Calculated properties

| Compound | Symmetry | Case | Functional | Result |
|---|---|---|---|---|
| triclinic CaVBr5Cl | P1 | - | hybrid DFT (HSE06) | net spin moment 0.12 μ_B/atom |
| Hf2S3Se | Pm | -2.25% biaxial strain in the (100) plane, other dimensions held | rVV10 | lowest zone-centre optic mode frequency (negative when imaginary) 57.04 cm^-1 |